unsupported 6-cation-layer HfO2 (101) slab cleaved from the tetragonal P42/nmc phase, indexed on a 3.6 × 3.6 × 5.2 Å cell, with 2 H2O taken up on each face, doped with 1 La for Hf and 1 interstitial H per 45 Å² cell, dopants in the outermost cation layer at the face with the lower vacuum level before doping; PBEsol on r2SCAN+rVV10 geometries (remark: not checked against measurements; includes the doped film's leaving its phase); solution energy (taking up hexagonal La2O3 and H2O and giving off monoclinic HfO2) -1.692 eV per La
freestanding ZrO2 membrane with (001) faces and 6 cation layers, derived from the monoclinic P21/c polymorph, (2×1) surface supercell, unpassivated, 1 La_Zr + 1 F_O per 54 Å², dopants in the top cation layer; r2SCAN+rVV10 (remark: not checked against measurements); solution energy (taking up hexagonal La2O3 and HF and giving off monoclinic ZrO2 and H2O) -2.590 eV per La; change on doping in the vacuum-level step (face near the dopants minus far face) -1.46 eV
a free-standing (111) film of 6 cation layers cut from polar orthorhombic (Pca21) Hf0.5Zr0.5O2, polar axis c, Hf and Zr in alternate planes, with 1 × (OH⁻ added on the positive face and H⁺ added on the negative face), doped with 1 La for Hf and 1 interstitial H per 45 Å² cell, dopants in the middle layers; one-shot HSE06 on r2SCAN+rVV10 orbitals and geometries (remark: not checked against measurements); solution energy (taking up hexagonal La2O3 and H2O and giving off monoclinic HfO2) 0.521 eV per La